DFT results

Compound; Space group; Case; Theory; Remark; Isotropic part of the ²⁹Si hyperfine tensor [MHz]; Anisotropic part b of the silicon-29 hyperfine interaction (where A∥ = a + 2b) [MHz]
4H-SiC; -; V_C–V_C pair, 4H polytype, charge -1, spin 1/2, on the quasi-cubic site of C and the quasi-cubic site of C, about C1 symmetry, nucleus: Si with 4 C at 1.88 to 1.89 Å, 3.05 Å from the atom with the most spin; PBEsol on HSE06 geometries; the isotropic part lacks core polarization; -24.9; -2.11
diamond cubic Si; Fd-3m; O_i–C_i pair, charge +1, spin 1/2, about Cs symmetry, nucleus: Si with 4 Si at 2.32 to 2.36 Å, 3.38 Å from the atom with the most spin, mean of 2 alike; PBEsol on HSE06 geometries; "sensitive to the k-mesh; rough, as it's sensitive to the k-mesh; the isotropic part lacks core polarization"; -29.0; -1.93